Calculated properties

compound & symmetry & method & result \\
\hline
Sr2MnO4 & I4/mmm & r2SCAN+U & linear strain along a (%) per 1% increase in volume 0.32; Δc/c0 in percent at a ΔV/V0 of 1% 0.36 \\
W-Mo compound WMo3 & P2/m & r²SCAN & linear strain along a (%) per 1% increase in volume 0.34; per cent change in b-axis length for a unit-cell volume change of 1 per cent 0.33; Δc/c0 in percent at a ΔV/V0 of 1% 0.33 \\